First-principles data

r2SCAN+rVV10 run on MgF2(110), ligand transfer F* + Si(CH3)4 → CH3* + SiF(CH3)3, which hands CH3 to a top Mg atom (originally bonded to 5 F), 1.58 nm² cell (remark: the ligand ends on another atom) finished: C-Mg distance in the product between the atoms that were meant to bond = 3.77 Å